Simulation summary

- Ir5RhSi4 (C2/m), +1.2% biaxial strain in the (001) plane: r2SCAN+SOC density of states within about 0.2 eV of the Fermi level 0.215 states/eV per atom
- NiLuZn (P-62m): GGA-PBEsol density of states within about 0.2 eV of the Fermi level 0.795 states/eV per atom, shear modulus (Hill average) 24.96 GPa, Young's modulus (Hill average) 69.47 GPa, elastic constant C11 127.7 GPa, elastic constant C12 101.8 GPa, elastic constant C13 95.29 GPa
- Y$_2$Ni$_2$Ga (Immm): r²SCAN density of states within about 0.2 eV of the Fermi level 0.627 states/eV per atom
- CsCu4S3 (P4/mmm): HSE (remark: doubtful: the average over energy may be far from the value at the Fermi level itself, and can even change the other way) density of states within about 0.2 eV of the Fermi level 0.347 states/eV per atom